DFT results

At the r²SCAN level, Ru→Ni substitution (Ru in place of Ni) at the Σ3 (112)[11̄0] symmetric tilt GB in CsCl-structure NiAl (solute at the most compressed Ni site of the GB, 1 atom per 0.80 nm²) (remark: not checked against measurements) shows a segregation energy relative to a substitutional site in bulk NiAl (negative = favorable segregation) of -0.06 eV.